First-principles data

RPBE gives an individual Al adatom on Ni(111) at +1.5% (tensile) in-plane biaxial strain a distance to the nearest Ni atom (at the easiest hop's saddle) of 2.30 Å, a height above the clean surface's outermost atom (at the easiest hop's saddle) of 1.81 Å, a Bader charge (at the easiest hop's saddle) of 0.91 e and a magnitude of its Hirshfeld spin moment (at the easiest hop's saddle) of 0.08 μB.